Simulation summary

Within HSE06 on r2SCAN geometries, a Ga atom (bonded to 4 O; 3.74 Å from the defect) at an O vacancy holding one H (charge +1; as H on metal; the missing O was bonded to 2 In and 1 Zn; nearest metals In at 2.1 Å, Zn at 2.5 Å, Zn at 2.6 Å, In at 2.7 Å and Zn at 3.2 Å) in amorphous mixed oxide of indium, gallium and zinc in the atomic proportions 2:1:2 (remark: such values missed their lab check; a learned potential made the glass) is found to have a gallium-71 quadrupolar coupling C_Q of 10.6 MHz.